BeO (F-43m) by r²SCAN -> volumetric mass density 3.02 g/cm^3, decomposition energy (negative if stable) 7 meV atom⁻¹, crystal binding energy relative to isolated atoms 6.27 eV per atom [expt.: BeO (P63mc): density 3.02 g/cm³ (theoretical density), cohesive energy 282.8 kcal/mol, or 6.132 eV per atom]
ScTi (P6̄m2, #187) by r²SCAN -> volumetric mass density 3.69 g/cm^3, decomposition energy (negative if stable) 122 meV atom⁻¹, crystal binding energy relative to isolated atoms 4.23 eV per atom, density of states at the Fermi level 1.13 per eV per atom
chalcopyrite AgAlSe₂ (I4̄2d, #122) by r2SCAN+rVV10 -> volumetric mass density 5.01 g/cm^3, decomposition energy (negative if stable) -39 meV atom⁻¹, crystal binding energy relative to isolated atoms 3.79 eV per atom [expt.: density 5.07 g/cm³ (chalcopyrite, X-ray)]
Na3Si3N5 (P-1) by r²SCAN -> volumetric mass density 2.85 g/cm^3, decomposition energy (negative if stable) 56 meV atom⁻¹, crystal binding energy relative to isolated atoms 4.70 eV per atom
Sc3SnN (Pm-3m) by r²SCAN -> volumetric mass density 5.06 g/cm^3, decomposition energy (negative if stable) -10 meV atom⁻¹, crystal binding energy relative to isolated atoms 5.32 eV per atom, density of states at the Fermi level 0.57 per eV per atom
ordered Cd₀.₈Zn₀.₂S (R3m, #160) by r2SCAN+rVV10 -> volumetric mass density 4.70 g/cm^3, decomposition energy (negative if stable) 23 meV atom⁻¹, crystal binding energy relative to isolated atoms 3.03 eV per atom
NaAlSe2 (I4/mcm) by r²SCAN -> volumetric mass density 3.73 g/cm^3, decomposition energy (negative if stable) 24 meV atom⁻¹, crystal binding energy relative to isolated atoms 3.64 eV per atom
K₅NbO₅ (Pbcm, #57) by r²SCAN -> volumetric mass density 2.74 g/cm^3, decomposition energy (negative if stable) 9 meV atom⁻¹, crystal binding energy relative to isolated atoms 4.33 eV per atom
GdPd (Cmcm) by r²SCAN -> volumetric mass density 9.58 g/cm^3, decomposition energy (negative if stable) -62 meV atom⁻¹, crystal binding energy relative to isolated atoms 4.91 eV per atom, density of states at the Fermi level 0.66 per eV per atom
ordered InSb₀.₁₂₅As₀.₈₇₅ (F4̄3m, #216) by r²SCAN -> volumetric mass density 5.54 g/cm^3, decomposition energy (negative if stable) 13 meV atom⁻¹, crystal binding energy relative to isolated atoms 2.97 eV per atom, density of states at the Fermi level 0.00 per eV per atom
TlV5Se8 (Cm) by r²SCAN -> volumetric mass density 6.08 g/cm^3, decomposition energy (negative if stable) 4 meV atom⁻¹, crystal binding energy relative to isolated atoms 4.21 eV per atom
PbZrO₄ (I4₁/a, #88) by r²SCAN -> volumetric mass density 8.23 g/cm^3, decomposition energy (negative if stable) 46 meV atom⁻¹, crystal binding energy relative to isolated atoms 5.59 eV per atom
CsTlTe₅ (Cmcm, #63) by r2SCAN+rVV10 -> volumetric mass density 6.06 g/cm^3, decomposition energy (negative if stable) 17 meV atom⁻¹, crystal binding energy relative to isolated atoms 2.64 eV per atom
Cs₅Bi₂ (R3̄m, #166) by r²SCAN -> volumetric mass density 4.52 g/cm^3, decomposition energy (negative if stable) 2 meV atom⁻¹, crystal binding energy relative to isolated atoms 1.65 eV per atom
NaSi₂P₃ (Cc, #9) by r2SCAN+rVV10 -> volumetric mass density 2.36 g/cm^3, crystal binding energy relative to isolated atoms 3.80 eV per atom
Fe4CoAl (P4/mmm) by r²SCAN -> volumetric mass density 7.21 g/cm^3, decomposition energy (negative if stable) 74 meV atom⁻¹, crystal binding energy relative to isolated atoms 4.63 eV per atom, density of states at the Fermi level 0.59 per eV per atom